Q: What does LAK give for orthorhombic WP (+5.4% shear strain between [001] and [100])?
A: The density of states within about 0.2 eV of the Fermi level is 0.350 states/eV per atom.

Q: What does DFT-HSE06 give for Zr3O (space group P6322)?
A: The density of states within about 0.2 eV of the Fermi level is 0.432 states/eV per atom.

Q: What does DFT-r2SCAN give for In4PSb3 (space group No. 160) (-2.25% uniaxial strain along [0001], other dimensions held)?
A: The density of states within about 0.2 eV of the Fermi level is 0.039 states/eV per atom, the energy relative to the unstrained cell is 4.921 meV/atom and the uniaxial stress, positive in tension is -2.144 GPa.

Q: What does r2SCAN+SOC give for CaSn2Bi2 (space group No. 166) (-3% biaxial strain in the (10-10) plane)?
A: The density of states within about 0.2 eV of the Fermi level is 0.100 states/eV per atom.

Q: What does optB86b-vdW+U+SOC give for SmFe2C2 (space group No. 139) (+3% biaxial strain in the (100) plane)?
A: The density of states within about 0.2 eV of the Fermi level is 0.818 states/eV per atom, the largest spin moment on one atom is 5.611 μB and the largest orbital moment on one atom, in size is 0.803 μB.

Q: What does optB86b-vdW give for V3Cr5 (space group No. 123) (+2% biaxial strain in the (110) plane, other dimensions held)?
A: The density of states within about 0.2 eV of the Fermi level is 0.650 states/eV per atom.

Q: What does DFT-PBEsol give for Ba2LaIrO6 (space group No. 12)?
A: The density of states within about 0.2 eV of the Fermi level is 0.380 states/eV per atom, the spin polarisation near the Fermi level is -80.21 % and the largest spin moment on one atom is 1.125 μB.

Q: What does HSE03 give for TaS2 (space group No. 166)?
A: The density of states within about 0.2 eV of the Fermi level is 0.436 states/eV per atom and the mean Fermi velocity is 5.977 10⁵ m/s.

Task: estimate the PBEsol+SOC result for FeCo2Ge (space group No. 123).
Answer: density of states within about 0.2 eV of the Fermi level 0.828 states/eV per atom, largest spin moment on one atom 2.691 μB and largest orbital moment on one atom, in size 0.068 μB

Task: estimate the DFT (LDA) result for PbO2 (space group No. 141).
Answer: density of states within about 0.2 eV of the Fermi level 0.485 states/eV per atom

Task: estimate the HSEsol result for Sn4HgSeTe4 (space group No. 107).
Answer: density of states within about 0.2 eV of the Fermi level 0.210 states/eV per atom

Q: What does DFT-r2SCAN give for La2Cd2Ge (space group Cmcm) (-0.75% uniaxial strain along [100])?
A: The density of states within about 0.2 eV of the Fermi level is 0.813 states/eV per atom.

Task: estimate the DFT-PBEsol result for CoNi3 (space group No. 139).
Answer: density of states within about 0.2 eV of the Fermi level 1.339 states/eV per atom, spin polarisation near the Fermi level -76.04 %, shear modulus (Hill average) 115.9 GPa, Young's modulus (Hill average) 298.2 GPa, elastic constant C11 328.1 GPa and elastic constant C12 185.5 GPa

Task: estimate the DFT-HSE06 result for Zr2PdAu3 (space group No. 99).
Answer: density of states within about 0.2 eV of the Fermi level 0.247 states/eV per atom

Q: What does r2SCAN-L give for Re3S4Se2 (space group No. 156)?
A: The density of states within about 0.2 eV of the Fermi level is 0.955 states/eV per atom.

Task: estimate the DFT-r2SCAN result for Mg5NiIn (space group No. 123) (-1.5% biaxial strain in the (001) plane).
Answer: density of states within about 0.2 eV of the Fermi level 0.373 states/eV per atom and mean in-plane stress, positive in tension -0.696 GPa

Q: What does r2SCAN+SOC give for Mo3CAs (space group No. 63)?
A: The density of states within about 0.2 eV of the Fermi level is 0.710 states/eV per atom.

Task: estimate the DFT (LDA) result for Hf4Ru3Zn (space group P4/mmm).
Answer: density of states within about 0.2 eV of the Fermi level 0.287 states/eV per atom

Q: What does SCAN give for MnGa2Al6 (space group No. 189) (remark: doubtful)?
A: The density of states within about 0.2 eV of the Fermi level is 0.313 states/eV per atom.

Q: What does DFT-PBEsol give for Au6Al (space group No. 148)?
A: The density of states within about 0.2 eV of the Fermi level is 0.324 states/eV per atom.

Q: What does DFT-HSE06 give for LaAu2Si2 (space group No. 129)?
A: The density of states within about 0.2 eV of the Fermi level is 0.234 states/eV per atom.

Q: What does DFT-r2SCAN give for LaY4Cd5 (space group No. 123)?
A: The density of states within about 0.2 eV of the Fermi level is 0.937 states/eV per atom.

Task: estimate the rev-vdW-DF2 result for Pb2Si3C2Ge3 (space group No. 160).
Answer: density of states within about 0.2 eV of the Fermi level 0.204 states/eV per atom

Task: estimate the DFT-PBEsol result for VCr7 (space group No. 139) (at 2 GPa).
Answer: density of states within about 0.2 eV of the Fermi level 0.596 states/eV per atom